First-principles data

1. gaseous ZnCl(NEt2), name: chloro(diethylamido)zinc: G0W0@ωB97X-D3(BJ)//ωB97X-D3(BJ) binding energy of occupied level 1 (counted from the highest, with levels of like energy grouped) 8.2 eV
2. gaseous P(iPr)Cl2, name: dichloro(isopropyl)phosphine: G0W0@ωB97X-D3(BJ)//ωB97X-D3(BJ) binding energy of occupied level 1 (counted from the highest, with levels of like energy grouped) 9.6 eV, binding energy of occupied level 2 (counted from the highest, with levels of like energy grouped) 11.6 eV, binding energy of occupied level 3 (counted from the highest, with levels of like energy grouped) 11.9 eV, binding energy of occupied level 4 (counted from the highest, with levels of like energy grouped) 12.8 eV, binding energy of occupied level 5 (counted from the highest, with levels of like energy grouped) 12.8 eV, binding energy of occupied level 6 (counted from the highest, with levels of like energy grouped) 13.4 eV